The P_{N}–Fe_{Ga} complex in gallium(III) nitride (GaN) (charge 0, spin 5/2, about C3v symmetry, nucleus: Ga with 4 N at 1.94 to 1.96 Å, 4.8 Å from the atom with the most spin) was studied in DD-PBE0 on HSE06 geometries, where its ⁶⁹Ga quadrupole coupling constant equals 4.81 MHz and its integrated spin magnetization in the atom's Voronoi volume equals 0.003 electrons.